First-principles data

| Crystal | System | Method | Remark | Principal ²⁷Al hyperfine value (smallest in size) [MHz] | Principal ²⁷Al hyperfine value (middle in size) [MHz] | Principal ²⁷Al hyperfine value (largest in size) [MHz] |
|---|---|---|---|---|---|---|
| 2H-AlN | Ru-on-Al substitution, charge 0, spin 1/2, about C1 symmetry, nucleus: Al with 4 N at 1.88 to 1.90 Å, 3.13 Å from the atom with the most spin | DFT-HSE06 | the isotropic part lacks core polarization | 7.51 | 7.61 | 10.1 |
| corundum (Al2O3) | complex of a Ca-on-Al substitution and a C-on-Al substitution, charge +1, spin 1/2, about C1 symmetry, nucleus: Al with 6 O at 1.80 to 2.00 Å, 1.8 Å from the atom with the most spin | DFT-HSE06 | a lower, rearranged state exists; the isotropic part lacks core polarization | -16.2 | -20.3 | -20.7 |